Relaxed structures from a DFT study of these cases:
- bis(diethylamino)silane adsorbed on a full inhibitor layer of butanethiol (bound by BuSH → C4H9S* + ½ H2; 6.1 per nm²) on bare W(110)
- the reaction SiH2(NEt2)2 → SiH(NEt2)2* + H* (SiH2(NEt2)2 = bis(diethylamino)silane) at a full inhibitor layer of butanethiol (bound by BuSH → C4H9S* + ½ H2; 6.1 per nm²) on bare W(110)
- the reaction SiH2(NEt2)2 → SiH2(NEt2)* + NEt2* (SiH2(NEt2)2 = bis(diethylamino)silane) at a full inhibitor layer of butanethiol (bound by BuSH → C4H9S* + ½ H2; 6.1 per nm²) on bare W(110)
- the reaction [C4H9S]* + SiH2(NEt2)2 → NEt2* + [C4H9S]SiH2(NEt2) (SiH2(NEt2)2 = bis(diethylamino)silane) at a full inhibitor layer of butanethiol (bound by BuSH → C4H9S* + ½ H2; 6.1 per nm²) on bare W(110)
- bis(diethylamino)silane adsorbed on a full inhibitor layer of butanethiol (bound by BuSH → C4H9S* + ½ H2; 6.1 per nm²), less one molecule per cell, on bare W(110)
- the reaction SiH2(NEt2)2 → SiH(NEt2)2* + H* (SiH2(NEt2)2 = bis(diethylamino)silane) at a full inhibitor layer of butanethiol (bound by BuSH → C4H9S* + ½ H2; 6.1 per nm²), less one molecule per cell, on bare W(110)
- the reaction SiH2(NEt2)2 → SiH2(NEt2)* + NEt2* (SiH2(NEt2)2 = bis(diethylamino)silane) at a full inhibitor layer of butanethiol (bound by BuSH → C4H9S* + ½ H2; 6.1 per nm²), less one molecule per cell, on bare W(110)
- the reaction [C4H9S]* + SiH2(NEt2)2 → NEt2* + [C4H9S]SiH2(NEt2) (SiH2(NEt2)2 = bis(diethylamino)silane) at a full inhibitor layer of butanethiol (bound by BuSH → C4H9S* + ½ H2; 6.1 per nm²), less one molecule per cell, on bare W(110)

They can include metastable forms and reference structures, such as a clean host or a free molecule. Learned potentials proposed many of the starting structures, and made any amorphous part.

A slab (C44H103N2S9SiW84), relaxed in r2SCAN+rVV10 with the first 42 atoms held:
243
Lattice="12.9382 0 0 -5.9863 11.47 0 0 0 35" pbc="T T F"
W 3.862 0.273 6
W 11.586 0.819 6
W 6.373 1.365 6
W 1.159 1.912 6
W 8.883 2.458 6
W 3.669 3.004 6
W -1.545 3.55 6
W 6.179 4.096 6
W 0.965 4.643 6
W 8.69 5.189 6
W 3.476 5.735 6
W -1.738 6.281 6
W 5.986 6.827 6
W 0.772 7.374 6
W 8.497 7.92 6
W 3.283 8.466 6
W -1.931 9.012 6
W 5.793 9.558 6
W 0.579 10.104 6
W -4.635 10.651 6
W 3.09 11.197 6
W 0 0 8.235
W 7.724 0.546 8.235
W 2.51 1.092 8.235
W 10.235 1.639 8.235
W 5.021 2.185 8.235
W -0.193 2.731 8.235
W 7.531 3.277 8.235
W 2.317 3.823 8.235
W 10.042 4.37 8.235
W 4.828 4.916 8.235
W -0.386 5.462 8.235
W 7.338 6.008 8.235
W 2.124 6.554 8.235
W -3.09 7.101 8.235
W 4.635 7.647 8.235
W -0.579 8.193 8.235
W 7.145 8.739 8.235
W 1.931 9.285 8.235
W -3.283 9.832 8.235
W 4.441 10.378 8.235
W -0.772 10.924 8.235
W 3.857 0.275 10.45
W 8.878 2.466 10.448
W 3.683 2.997 10.444
W -4.624 10.651 10.446
W 11.589 0.819 10.484
W 6.383 1.354 10.452
W 1.164 1.912 10.494
W -1.545 3.557 10.499
W 6.17 4.102 10.458
W 0.971 4.639 10.493
W 8.692 5.186 10.458
W 3.471 5.739 10.505
W -1.75 6.287 10.453
W 5.988 6.83 10.477
W 0.753 7.361 10.484
W 8.49 7.92 10.455
W 3.276 8.449 10.473
W -1.925 9.011 10.452
W 5.793 9.562 10.495
W 0.577 10.097 10.465
W 3.103 11.205 10.49
W 7.713 0.551 12.617
W 2.517 1.098 12.623
W 5.019 2.167 12.636
W -0.204 2.709 12.612
W 7.523 3.265 12.629
W 10.038 4.368 12.626
W 4.851 4.898 12.627
W -3.097 7.096 12.625
W -0.592 8.204 12.634
W 7.159 8.744 12.614
W -3.278 9.821 12.631
W 4.391 10.291 12.628
W -0.789 10.925 12.642
W 2.348 3.784 12.74
W 7.339 5.994 12.658
W 2.118 6.605 12.679
W 1.887 9.289 12.665
W 10.198 1.636 12.767
W -0.429 5.48 12.779
W 4.637 7.611 12.802
W -5.964 11.435 12.759
S 11.246 0.237 14.439
S 9.053 3.056 14.522
S 0.668 4.108 14.453
S -1.562 6.887 14.524
S 6.58 7.359 14.533
S 0.797 10.63 14.482
S -4.143 11.098 14.515
S 4.239 3.429 14.553
S 3.334 6.806 14.759
H 6.93 1.244 15.708
H 2.492 8.907 15.697
H 3.693 0.555 15.752
H 6.231 4.006 15.77
H 9.128 5.131 15.756
H 8.461 8.15 15.82
H -1.406 8.937 15.792
C 7.29 0.236 15.936
H 8.384 0.242 15.931
H 10.654 4.239 15.912
H 0.076 7.971 15.945
C 2.625 0.501 15.981
H 2.224 1.518 15.988
C 5.172 4.128 16.017
C 9.565 4.149 15.962
H 4.932 5.194 16.041
C -1.017 7.933 15.987
C 3.222 8.163 16.021
C 7.384 8.154 16.016
H 4.209 8.637 16.011
H 7.041 9.192 16.024
C 11.661 0.869 16.139
H -0.193 0.992 16.117
H 11.199 1.857 16.173
C 1.065 4.696 16.18
H 2.154 4.775 16.185
H 0.65 5.704 16.214
H 0.953 2.82 17.232
H 7.376 6.379 17.225
H -2.636 7.297 17.241
H -3.216 10.209 17.199
H 5.683 10.472 17.212
H -0.363 11.182 17.183
C 0.733 11.154 17.226
H 4.141 11.304 17.24
H 5.124 2.388 17.283
H 3.667 3.354 17.34
C 4.761 3.423 17.295
H 7.989 3.477 17.252
C 9.083 3.552 17.269
H -0.538 3.743 17.263
C 0.553 3.836 17.313
C -1.54 7.341 17.28
H 5.906 7.322 17.332
C 6.998 7.408 17.279
H 1.003 10.095 17.322
H -4.748 11.042 17.333
C -3.667 11.209 17.255
C 5.224 11.464 17.287
H 9.447 2.522 17.366
H -1.205 6.301 17.372
H 1.843 7.319 17.45
C 2.908 7.573 17.388
H 3.445 6.622 17.505
H 6.905 1.496 18.376
H 9.142 5.387 18.394
H -1.456 9.159 18.432
H 2.798 9.464 18.422
C 7.211 0.446 18.453
C 2.802 0.458 18.51
H 8.307 0.46 18.451
H 3.888 0.599 18.46
H 2.376 1.468 18.53
C 5.262 4.144 18.543
H 6.348 4.273 18.481
C 9.528 4.365 18.481
H -2.319 4.462 18.468
C -1.096 8.127 18.511
C 7.513 8.089 18.542
H -0.002 8.195 18.517
H 8.604 8.18 18.49
C 3.287 8.491 18.544
H 4.363 8.693 18.495
C 11.589 0.65 18.616
H -0.264 0.799 18.64
H 11.155 1.656 18.649
H 4.847 5.159 18.556
H 7.135 9.118 18.571
C 0.963 4.449 18.654
H 2.056 4.535 18.686
H 0.586 5.477 18.705
C 4.897 3.42 19.832
C 9.086 3.756 19.804
H 7.491 6.334 19.82
C 7.109 7.359 19.816
C -1.577 7.503 19.816
H -3.102 10.193 19.818
C -3.555 11.188 19.789
H -0.367 11.307 19.804
C 0.726 11.322 19.763
C 5.163 11.334 19.844
H 5.34 2.421 19.862
H 0.869 2.645 19.864
H 9.492 2.748 19.933
H 3.813 3.297 19.92
H -0.619 3.589 19.871
C 0.472 3.663 19.863
H 7.997 3.674 19.86
H -1.196 6.484 19.928
H 6.02 7.301 19.905
H -2.668 7.448 19.852
C 2.935 7.899 19.902
H 1.072 10.291 19.885
H 5.613 10.337 19.862
H -4.638 11.055 19.866
H 4.078 11.202 19.865
H 3.424 6.93 20.045
H 1.857 7.734 19.993
H 7.069 0.427 20.619
H 2.764 0.259 20.676
H 5.242 3.962 20.715
H 9.418 4.361 20.651
H 7.492 7.861 20.708
H -1.243 8.08 20.681
H 3.243 8.553 20.721
H 11.44 0.377 20.764
H 0.782 4.14 20.795
H 4.446 1.208 21.824
H 7.23 2.642 21.985
H 2.5 2.23 22.128
H 9.005 0.825 22.155
H 7.129 5.088 22.239
H -1.588 10.221 22.227
H 5.916 0.654 22.584
H 3.244 3.757 22.613
H 8.7 3.257 22.723
C 4.847 0.798 22.759
C 7.63 3.101 22.903
C 2.658 2.907 22.97
C -1.783 10.915 23.048
H 2.008 11.119 23.007
C 8.854 0.317 23.11
C 6.965 4.452 23.112
H 5.886 4.348 23.249
H -2.866 10.994 23.158
H 1.677 3.269 23.285
H 3.752 11.175 23.302
N 4.713 1.779 23.826
N 7.499 2.204 24.047
H 7.373 4.954 23.99
H -1.379 10.485 23.967
C 3.359 2.217 24.135
C 8.637 1.316 24.244
H 9.546 1.922 24.365
H 2.738 1.378 24.48
Si 6.026 2.03 24.908
H 3.422 2.912 24.976
H 8.494 0.776 25.182
H 5.604 3.217 25.701
H 6.317 0.916 25.858

A slab (C44H103N2S9SiW84), relaxed in r2SCAN+rVV10 with the first 42 atoms held:
243
Lattice="12.9382 0 0 -5.9863 11.47 0 0 0 35" pbc="T T F"
W 3.862 0.273 6
W 11.586 0.819 6
W 6.373 1.365 6
W 1.159 1.912 6
W 8.883 2.458 6
W 3.669 3.004 6
W -1.545 3.55 6
W 6.179 4.096 6
W 0.965 4.643 6
W 8.69 5.189 6
W 3.476 5.735 6
W -1.738 6.281 6
W 5.986 6.827 6
W 0.772 7.374 6
W 8.497 7.92 6
W 3.283 8.466 6
W -1.931 9.012 6
W 5.793 9.558 6
W 0.579 10.104 6
W -4.635 10.651 6
W 3.09 11.197 6
W 0 0 8.235
W 7.724 0.546 8.235
W 2.51 1.092 8.235
W 10.235 1.639 8.235
W 5.021 2.185 8.235
W -0.193 2.731 8.235
W 7.531 3.277 8.235
W 2.317 3.823 8.235
W 10.042 4.37 8.235
W 4.828 4.916 8.235
W -0.386 5.462 8.235
W 7.338 6.008 8.235
W 2.124 6.554 8.235
W -3.09 7.101 8.235
W 4.635 7.647 8.235
W -0.579 8.193 8.235
W 7.145 8.739 8.235
W 1.931 9.285 8.235
W -3.283 9.832 8.235
W 4.441 10.378 8.235
W -0.772 10.924 8.235
W 3.858 0.275 10.45
W 8.877 2.466 10.448
W 3.683 2.997 10.444
W -4.624 10.651 10.446
W 11.589 0.819 10.484
W 6.382 1.353 10.452
W 1.164 1.913 10.495
W -1.544 3.557 10.5
W 6.17 4.102 10.458
W 0.971 4.639 10.493
W 8.692 5.185 10.457
W 3.471 5.739 10.506
W -1.75 6.288 10.452
W 5.988 6.83 10.477
W 0.753 7.361 10.485
W 8.489 7.919 10.455
W 3.276 8.449 10.474
W -1.925 9.011 10.452
W 5.792 9.562 10.496
W 0.578 10.098 10.466
W 3.104 11.205 10.491
W 7.712 0.55 12.618
W 2.517 1.099 12.621
W 5.019 2.165 12.636
W -0.204 2.71 12.614
W 7.522 3.266 12.628
W 10.038 4.368 12.624
W 4.85 4.898 12.625
W -3.098 7.096 12.624
W -0.592 8.204 12.634
W 7.159 8.743 12.615
W -3.278 9.821 12.63
W 4.391 10.293 12.631
W -0.789 10.925 12.644
W 2.348 3.784 12.744
W 7.339 5.994 12.659
W 2.117 6.605 12.679
W 1.886 9.29 12.668
W 10.196 1.637 12.767
W -0.429 5.479 12.781
W 4.636 7.613 12.799
W -5.963 11.434 12.759
S 11.251 0.246 14.439
S 9.054 3.058 14.518
S 0.669 4.113 14.459
S -1.564 6.887 14.523
S 6.587 7.358 14.539
S 0.797 10.636 14.487
S -4.142 11.098 14.512
S 4.236 3.427 14.55
S 3.336 6.812 14.758
H 3.694 0.565 15.741
H 6.927 1.246 15.72
H 2.492 8.912 15.7
H 6.226 3.994 15.771
H 9.144 5.131 15.759
H 8.483 8.13 15.816
H -1.406 8.931 15.801
C 7.284 0.237 15.949
H 8.378 0.243 15.948
H 10.66 4.221 15.918
C 2.627 0.503 15.974
H 2.219 1.518 15.985
C 5.168 4.129 16.014
C 9.57 4.144 15.963
H 4.939 5.197 16.028
C -1.02 7.925 15.991
H 0.073 7.961 15.953
C 7.407 8.146 16.017
C 3.226 8.169 16.02
H 4.212 8.646 16.006
H 7.076 9.188 16.025
C 11.664 0.879 16.14
H -0.192 1.013 16.115
H 11.192 1.862 16.177
C 1.062 4.708 16.184
H 2.148 4.808 16.185
H 0.627 5.707 16.22
H 0.992 2.832 17.24
H 7.98 3.492 17.244
H 7.388 6.374 17.232
H -2.643 7.302 17.248
H -3.194 10.212 17.189
H 5.704 10.48 17.209
C -3.654 11.207 17.248
H -0.373 11.186 17.192
C 0.723 11.159 17.24
H 4.157 11.301 17.248
H 5.1 2.402 17.299
H 9.415 2.501 17.344
H 3.648 3.379 17.335
C 4.744 3.439 17.296
C 9.075 3.541 17.263
H -0.518 3.723 17.276
C 0.571 3.84 17.32
C -1.547 7.327 17.281
H 5.923 7.327 17.334
C 7.017 7.406 17.282
H 0.993 10.1 17.34
H -4.733 11.031 17.329
C 5.239 11.469 17.288
H -1.229 6.28 17.359
C 2.919 7.578 17.388
H 3.465 6.632 17.504
H 1.856 7.315 17.451
H 3.898 0.608 18.448
H 6.888 1.506 18.385
H 9.179 5.354 18.425
H 2.794 9.468 18.422
C 2.814 0.459 18.502
C 7.196 0.457 18.466
H 8.292 0.473 18.465
H 2.381 1.466 18.524
C 5.242 4.176 18.536
H 6.331 4.284 18.485
C 9.537 4.32 18.49
H 10.631 4.386 18.483
H 4.848 5.199 18.519
C -1.08 8.089 18.518
H 0.015 8.134 18.517
C 7.533 8.089 18.544
H 8.624 8.176 18.493
C 3.293 8.5 18.542
H 4.367 8.712 18.49
H -1.418 9.13 18.455
C 11.607 0.654 18.616
H -0.246 0.806 18.636
H 7.158 9.119 18.571
H 11.17 1.659 18.652
C 0.975 4.462 18.658
H 2.065 4.579 18.68
H 0.57 5.48 18.713
C 4.846 3.496 19.839
H 7.978 3.658 19.848
C 9.07 3.687 19.793
H 7.507 6.337 19.827
C 7.126 7.362 19.819
C -1.564 7.46 19.819
H -3.076 10.191 19.803
C -3.533 11.184 19.78
H -0.382 11.318 19.818
C 0.711 11.338 19.78
C 5.189 11.335 19.844
H 5.288 2.499 19.921
H 0.935 2.653 19.864
H 9.425 2.655 19.876
H 3.76 3.38 19.91
H -0.572 3.565 19.895
C 0.517 3.663 19.871
H -1.228 6.422 19.902
H 6.037 7.306 19.906
H -2.656 7.453 19.878
C 2.951 7.904 19.901
H 1.061 10.309 19.908
H 5.633 10.336 19.853
H -4.615 11.047 19.865
H 4.103 11.209 19.875
H 3.448 6.939 20.041
H 1.875 7.73 19.997
H 7.048 0.45 20.636
H 2.791 0.254 20.666
H 5.175 4.076 20.705
H 9.432 4.239 20.664
H 7.507 7.867 20.71
H -1.186 8.002 20.689
H 3.257 8.561 20.719
H 11.476 0.372 20.763
H 0.831 4.143 20.801
H 7.442 2.659 21.922
H 4.52 0.817 21.952
H 9.396 1.653 22.139
H 2.636 2.029 22.163
H -1.816 9.837 22.203
H 7.367 5.117 22.287
H 8.739 0.123 22.732
H 5.964 3.13 22.723
H 5.827 0.069 22.831
C 4.765 0.32 22.902
C 7.046 3.056 22.865
H 3.392 3.458 22.874
C 9.314 1.008 23.016
C -2.035 10.509 23.036
H -3.109 10.702 23.023
C 2.732 2.612 23.081
C 7.62 4.447 23.113
H 8.708 4.427 23.196
H 10.324 0.691 23.285
H 1.741 3.001 23.325
N 7.275 2.106 23.944
N 4.607 1.249 24.013
H 7.217 4.87 24.035
H -1.792 9.996 23.969
C 8.657 1.725 24.192
C 3.269 1.774 24.238
H 2.566 0.958 24.449
H 9.263 2.6 24.464
Si 5.971 1.658 24.965
H 8.667 1.067 25.064
H 3.302 2.388 25.141
H 6.54 0.551 25.786
H 5.454 2.718 25.878

A slab (C40H94N2S8SiW84), relaxed in r2SCAN+rVV10 with the first 42 atoms held:
229
Lattice="12.9382 0 0 -5.9863 11.47 0 0 0 32.5" pbc="T T F"
W 3.862 0.273 6
W 11.586 0.819 6
W 6.373 1.365 6
W 1.159 1.912 6
W 8.883 2.458 6
W 3.669 3.004 6
W -1.545 3.55 6
W 6.179 4.096 6
W 0.965 4.643 6
W 8.69 5.189 6
W 3.476 5.735 6
W -1.738 6.281 6
W 5.986 6.827 6
W 0.772 7.374 6
W 8.497 7.92 6
W 3.283 8.466 6
W -1.931 9.012 6
W 5.793 9.558 6
W 0.579 10.104 6
W -4.635 10.651 6
W 3.09 11.197 6
W 0 0 8.235
W 7.724 0.546 8.235
W 2.51 1.092 8.235
W 10.235 1.639 8.235
W 5.021 2.185 8.235
W -0.193 2.731 8.235
W 7.531 3.277 8.235
W 2.317 3.823 8.235
W 10.042 4.37 8.235
W 4.828 4.916 8.235
W -0.386 5.462 8.235
W 7.338 6.008 8.235
W 2.124 6.554 8.235
W -3.09 7.101 8.235
W 4.635 7.647 8.235
W -0.579 8.193 8.235
W 7.145 8.739 8.235
W 1.931 9.285 8.235
W -3.283 9.832 8.235
W 4.441 10.378 8.235
W -0.772 10.924 8.235
W 3.858 0.275 10.456
W 11.583 0.814 10.481
W 6.375 1.357 10.458
W 1.169 1.912 10.488
W 8.882 2.465 10.464
W 3.682 3.004 10.461
W -1.549 3.559 10.488
W 6.171 4.102 10.461
W 0.958 4.629 10.481
W 8.694 5.186 10.455
W 3.465 5.727 10.496
W -1.744 6.293 10.461
W 5.983 6.826 10.466
W 0.771 7.36 10.496
W 8.488 7.918 10.459
W 3.278 8.458 10.453
W -1.923 9.007 10.46
W 5.8 9.566 10.484
W 0.58 10.101 10.466
W -4.628 10.653 10.464
W 3.094 11.207 10.483
W 7.712 0.556 12.61
W 2.515 1.082 12.622
W 5.016 2.172 12.647
W -0.226 2.677 12.603
W 7.515 3.27 12.644
W 10.032 4.372 12.618
W 4.825 4.928 12.648
W 2.162 6.617 12.615
W -3.099 7.091 12.649
W -0.568 8.197 12.645
W 7.158 8.731 12.616
W -3.283 9.813 12.643
W 4.41 10.326 12.615
W 7.337 5.997 12.651
W 4.633 7.625 12.69
W 1.911 9.275 12.69
W -0.783 10.918 12.651
W 10.21 1.633 12.771
W 2.332 3.809 12.775
W -0.408 5.47 12.776
W 6.956 11.445 12.768
S 0.563 3.982 14.423
S 11.174 0.131 14.482
S 9.067 3.143 14.545
S 4.128 3.471 14.526
S -1.532 6.908 14.532
S 6.382 7.275 14.49
S 0.798 10.67 14.49
S -4.109 11.119 14.546
H 6.655 1.291 15.674
H 8.282 8.044 15.745
H 3.813 0.42 15.761
H 5.894 4.485 15.813
H 8.889 5.225 15.753
H -1.393 8.97 15.783
C 7.183 0.364 15.915
H 8.257 0.563 15.879
H 10.504 4.523 15.946
H 4.6 8.975 15.879
H 6.922 9.164 15.937
H 3.136 9.896 15.855
C 2.745 0.469 15.996
H 2.442 1.519 15.999
C 9.434 4.303 15.977
C 4.825 4.372 16.019
H 4.36 5.361 16.027
C -1.004 7.97 15.992
H 0.088 8.003 15.962
C 7.211 8.111 15.959
C 4.886 11.071 16.249
C 0.547 3.94 16.273
H 0.28 1.814 16.441
C 4.087 9.797 16.386
H -1.212 2.721 16.474
H 1.599 3.963 16.568
H 0.077 4.879 16.577
H 10.37 0.455 16.711
H 5.885 10.987 16.686
C -0.177 2.73 16.831
H 4.949 2.56 17.159
H 7.934 3.445 17.244
H 7.142 6.379 17.222
H -2.638 7.323 17.222
C 6.812 7.425 17.249
H -3.28 10.18 17.224
H -0.322 11.072 17.22
C 0.764 11.223 17.229
C 4.553 3.576 17.28
C 9.01 3.656 17.28
C -1.544 7.388 17.282
H 5.72 7.392 17.323
H 1.204 10.225 17.332
C -3.61 11.225 17.282
H 9.501 2.679 17.378
H 3.471 3.461 17.417
H -1.19 6.357 17.399
H 2.079 8.252 17.403
H -4.703 11.187 17.376
H 3.535 7.302 17.646
C 3.832 9.446 17.848
C 2.994 8.185 17.999
H 3.331 10.286 18.344
H 4.056 0.458 18.427
C 7.149 0.601 18.432
H 8.227 0.796 18.392
H 6.67 1.583 18.365
C -0.131 2.744 18.358
H 6.232 4.304 18.409
H 8.846 5.482 18.408
H 8.471 8.119 18.437
H -1.513 9.218 18.417
H 4.788 9.324 18.371
C 2.965 0.426 18.518
H 2.643 1.472 18.544
C 5.146 4.216 18.531
C 9.338 4.508 18.502
H 10.413 4.72 18.509
C 7.376 8.115 18.487
C -1.144 8.192 18.517
H 7.077 9.17 18.478
H 4.771 5.24 18.63
H -0.051 8.269 18.563
H 12.544 0.613 18.678
H 11.044 1.534 18.744
H 0.915 2.77 18.681
H -0.578 3.678 18.719
C 12.105 1.558 19.006
H 2.714 8.012 19.041
H 5.164 2.392 19.717
C 4.823 3.428 19.794
H 7.864 3.647 19.848
C 8.938 3.846 19.815
H 7.235 6.416 19.837
H -2.758 7.467 19.782
H 5.817 7.455 19.839
C 6.909 7.458 19.78
C -1.669 7.57 19.804
H -3.08 10.167 19.835
H 1.312 10.426 19.822
C -3.413 11.208 19.82
H -0.261 11.216 19.837
C 0.814 11.397 19.752
H 9.451 2.889 19.944
H 3.744 3.404 19.975
H 2.882 5.962 20.032
H -1.252 6.569 19.951
H -4.499 11.205 19.95
H -0.759 1.598 20.095
H 1.156 4.561 20.332
H 7.109 0.53 20.61
H 3.012 0.243 20.684
H 5.294 3.871 20.674
H 9.188 4.476 20.672
H 7.291 7.979 20.661
H -1.409 8.172 20.678
H 4.562 9.298 20.734
H 1.386 3.079 21.235
H -1.01 3.805 21.183
C 1.122 4.143 21.341
H 0.855 7.555 21.295
H 3.263 10.305 21.376
Si 3.119 6.084 21.497
H 1.376 9.171 21.707
C 4.134 9.707 21.651
H 4.554 5.887 21.839
C -0.3 4.254 21.882
H -0.576 5.301 22.026
N 2.112 4.853 22.135
N 2.778 7.654 22.091
C 1.402 8.131 22.051
H 4.868 10.379 22.103
C 3.766 8.582 22.615
H -0.414 3.74 22.839
H 4.668 8.014 22.863
H 3.774 2.903 23.103
H 2.132 2.264 23.222
H -0.34 8.399 23.319
C 0.68 8.012 23.389
C 2.283 4.415 23.513
C 2.827 2.996 23.638
H 3.405 9.014 23.558
H 0.635 6.967 23.7
H 2.971 5.113 24.002
H 1.337 4.497 24.066
H 1.198 8.577 24.166
H 2.991 2.737 24.685

A slab (C40H94N2S8SiW84), relaxed in r2SCAN+rVV10 with the first 42 atoms held:
229
Lattice="12.9382 0 0 -5.9863 11.47 0 0 0 32.5" pbc="T T F"
W 3.862 0.273 6
W 11.586 0.819 6
W 6.373 1.365 6
W 1.159 1.912 6
W 8.883 2.458 6
W 3.669 3.004 6
W -1.545 3.55 6
W 6.179 4.096 6
W 0.965 4.643 6
W 8.69 5.189 6
W 3.476 5.735 6
W -1.738 6.281 6
W 5.986 6.827 6
W 0.772 7.374 6
W 8.497 7.92 6
W 3.283 8.466 6
W -1.931 9.012 6
W 5.793 9.558 6
W 0.579 10.104 6
W -4.635 10.651 6
W 3.09 11.197 6
W 0 0 8.235
W 7.724 0.546 8.235
W 2.51 1.092 8.235
W 10.235 1.639 8.235
W 5.021 2.185 8.235
W -0.193 2.731 8.235
W 7.531 3.277 8.235
W 2.317 3.823 8.235
W 10.042 4.37 8.235
W 4.828 4.916 8.235
W -0.386 5.462 8.235
W 7.338 6.008 8.235
W 2.124 6.554 8.235
W -3.09 7.101 8.235
W 4.635 7.647 8.235
W -0.579 8.193 8.235
W 7.145 8.739 8.235
W 1.931 9.285 8.235
W -3.283 9.832 8.235
W 4.441 10.378 8.235
W -0.772 10.924 8.235
W 3.858 0.274 10.455
W 11.584 0.814 10.483
W 6.376 1.357 10.459
W 1.168 1.913 10.487
W 8.882 2.466 10.463
W 3.682 3.004 10.46
W -1.548 3.559 10.488
W 6.171 4.102 10.461
W 0.958 4.629 10.482
W 8.693 5.187 10.455
W 3.465 5.727 10.497
W -1.744 6.293 10.459
W 5.982 6.826 10.466
W 0.77 7.36 10.496
W 8.487 7.919 10.46
W 3.277 8.458 10.452
W -1.923 9.007 10.46
W 5.799 9.565 10.485
W 0.579 10.1 10.465
W -4.627 10.653 10.464
W 3.093 11.206 10.484
W 7.713 0.556 12.613
W 2.514 1.082 12.623
W 5.017 2.172 12.646
W -0.225 2.678 12.602
W 7.515 3.269 12.645
W 10.032 4.371 12.62
W 4.825 4.929 12.65
W 7.337 5.996 12.65
W 2.162 6.618 12.614
W -3.099 7.091 12.648
W -0.567 8.198 12.646
W 7.157 8.731 12.618
W -3.283 9.812 12.644
W 4.409 10.326 12.618
W -0.783 10.917 12.649
W 4.632 7.626 12.689
W 1.912 9.275 12.689
W 10.21 1.63 12.769
W 2.334 3.804 12.775
W -0.412 5.47 12.775
W 6.954 11.443 12.765
S 0.566 3.99 14.42
S 11.175 0.134 14.487
S 9.065 3.144 14.549
S 4.127 3.467 14.525
S -1.534 6.905 14.531
S 6.378 7.271 14.491
S 0.793 10.668 14.492
S -4.107 11.117 14.549
H 6.648 1.295 15.664
H 3.821 0.402 15.766
H 5.887 4.487 15.816
H 8.862 5.222 15.758
H 8.273 8.043 15.752
H -1.371 8.97 15.778
C 7.176 0.369 15.91
H 8.25 0.568 15.876
H 10.488 4.543 15.948
H 4.593 8.979 15.89
H 6.912 9.165 15.933
H 3.126 9.898 15.862
C 2.753 0.455 16
H 2.457 1.507 16.01
C 9.421 4.308 15.98
C 4.818 4.368 16.02
H 4.349 5.356 16.029
C -0.999 7.963 15.991
H 0.094 7.979 15.967
C 7.2 8.112 15.96
C 0.553 3.973 16.27
C 4.875 11.078 16.253
C 4.078 9.802 16.394
H 0.312 1.845 16.463
H -1.192 2.734 16.475
H 1.605 4.01 16.565
H 0.072 4.909 16.562
H 10.354 0.464 16.708
H 5.871 10.999 16.698
C -0.159 2.76 16.838
H 4.947 2.556 17.159
H 7.938 3.418 17.246
H 7.12 6.382 17.226
H -2.65 7.35 17.216
C 6.794 7.429 17.249
H -3.264 10.164 17.229
H -0.332 11.084 17.217
C 0.754 11.233 17.226
C 4.549 3.571 17.28
C 9.008 3.654 17.283
C -1.555 7.394 17.28
H 5.701 7.4 17.318
H 1.192 10.236 17.334
C -3.606 11.206 17.282
H 9.522 2.689 17.384
H 3.467 3.452 17.419
H -1.222 6.356 17.398
H 2.069 8.261 17.437
H -4.699 11.155 17.365
H 3.53 7.313 17.654
C 3.827 9.457 17.858
C 2.993 8.193 18.018
H 4.039 0.472 18.44
C 7.138 0.616 18.427
H 8.217 0.81 18.388
H 6.66 1.598 18.357
C -0.125 2.788 18.365
H 6.228 4.298 18.412
H 8.79 5.474 18.412
H 8.449 8.121 18.446
H -1.493 9.223 18.416
H 4.784 9.34 18.379
H 3.323 10.297 18.351
C 2.948 0.414 18.525
C 5.141 4.214 18.53
C 9.313 4.516 18.504
H 10.38 4.762 18.51
C 7.354 8.119 18.49
C -1.142 8.19 18.515
H 7.057 9.175 18.479
H 2.601 1.452 18.554
H 4.769 5.24 18.624
H -0.049 8.248 18.562
H -0.325 0.653 18.691
H 11.085 1.525 18.74
H 0.918 2.846 18.696
H -0.601 3.711 18.718
C -0.797 1.584 19.012
H 2.731 8.016 19.064
H 5.158 2.399 19.73
C 0.803 11.415 19.747
C 4.811 3.434 19.797
H 7.871 3.599 19.849
C 8.937 3.841 19.817
H 7.201 6.421 19.84
H -2.769 7.49 19.777
H 5.785 7.463 19.834
C 6.878 7.464 19.78
C -1.679 7.574 19.801
H -3.063 10.148 19.833
H 1.296 10.441 19.816
C -3.421 11.181 19.821
H -0.273 11.238 19.835
H 9.488 2.906 19.948
H -1.278 6.567 19.946
H -4.506 11.151 19.946
H 3.73 3.406 19.967
H -0.734 1.629 20.102
H 2.934 5.947 20.07
H 1.213 4.527 20.373
H 7.102 0.546 20.605
H 2.988 0.221 20.69
H 5.271 3.886 20.677
H 9.159 4.482 20.674
H 7.256 7.985 20.663
H -1.41 8.17 20.676
H 4.591 9.333 20.766
H -0.977 3.82 21.212
H 0.882 7.54 21.234
H 1.407 3.079 21.338
C 1.153 4.148 21.397
H 3.258 10.329 21.354
Si 3.143 6.1 21.535
H 1.376 9.175 21.61
C 4.127 9.744 21.663
C -0.278 4.297 21.903
H 4.573 5.921 21.91
H -0.548 5.352 21.991
C 1.401 8.146 21.987
N 2.779 7.682 22.082
H 4.836 10.43 22.134
N 2.136 4.876 22.184
C 3.741 8.625 22.627
H -0.416 3.83 22.88
H 4.639 8.068 22.907
H -0.384 8.428 23.189
H 3.694 2.909 23.274
C 0.639 8.063 23.306
H 2.026 2.345 23.408
C 2.262 4.501 23.586
H 3.348 9.062 23.555
H 0.602 7.031 23.656
C 2.746 3.07 23.791
H 1.31 4.646 24.115
H 2.969 5.194 24.053
H 1.121 8.667 24.078
H 2.889 2.863 24.853
